DFT results

| Crystal | Space group | System | Theory | Remark | Result |
|---|---|---|---|---|---|
| Hf7CN6 | R-3m | (0001) biaxial strain, ε = +1% | vdW-DF | - | calculated electronic band gap 0.00 eV |
| CdLa2P2Te | P-6m2 | - | optB88-vdW | - | ΔEf -1.01 eV per atom |
| yttrium indium nitride YIn4N5 | I4/m | - | PBEsol | without LO-TO splitting | ω_max(Γ) 536 cm⁻¹ |
| titanium molybdenum sulfide TiMo2S6 | - | 2D sheet | PBEsol | - | electron work function 5.73 eV |
| Co2PtNi5 | Cmmm | - | MACE-MPA-0 (machine-learned potential) | - | bulk elastic modulus 220 GPa |
| barium silver antimonide Ba2AgSb | Fm-3m | (110) biaxial strain, ε = +1% | MACE-MPA-0 (machine-learned potential) | - | lowest q = 0 optical phonon frequency ν_opt (minus sign if imaginary) 54.69 cm⁻¹ |
| RuIrCo2 | P4/mmm | - | PBEsol | - | calculated electronic band gap 0.00 eV |
| LaNi3Pb2 intermetallic | P6/mmm | - | PBE | - | N(E) within ~0.2 eV of EF 1.132 states/eV per atom |